Within r2SCAN with the coupling to phonons, NbNi5Cu2 [I4/mmm] is found to have a Sommerfeld coefficient γ in r2SCAN, with any correction for spin-orbit coupling of 7.19 mJ/(mol K²).
Within r2SCAN with the coupling to phonons, Ni3As2 [Ibam] is found to have a Sommerfeld coefficient γ in r2SCAN, with any correction for spin-orbit coupling of 7.83 mJ/(mol K²).
monoclinic Sc3CuGe3 [No. 12] was studied in r2SCAN with the coupling to phonons, where its Sommerfeld coefficient γ in r2SCAN, with any correction for spin-orbit coupling equals 8.11 mJ/(mol K²).